r2SCAN ΔSCF on r2SCAN+rVV10 geometries predicts that a C atom (in C5H9N2, which has no bond to the surface; bonded to 3 H and N; one of 2 alike) of reacted 1,3-dimethylimidazol-2-ylidene (turned into C5H9N2 (with H from the slab, with no bond to the surface)) on Ru(0001) surface with a monolayer of hydrogen adsorbed at fcc hollow sites (θ = 0.99 nm⁻²) (remark: not checked against measurements; other products may be lower) has an initial-state part of the C 1s shift (relative to C bonded to 3 H and N in gaseous IMe, after adding the adsorbate-free surface's work function) of 2.69 eV.